| compound | symmetry | method | net magnetic moment μ [μ_B/atom] |
|---|---|---|---|
| TaOsSb | F4̄3m, cubic | r²SCAN | 0.0 |
| SrPd₃Be | Pm3̄m, cubic | r²SCAN | 0.0 |